Simulation summary

We ran r2SCAN+rVV10 on Cs2Sn2Se2S in C2/m and found that its E<sub>f</sub> is -0.94 eV atom⁻¹.
We ran r2SCAN on CsKHgF6 in P3m1 and found that its E<sub>f</sub> is -2.00 eV atom⁻¹.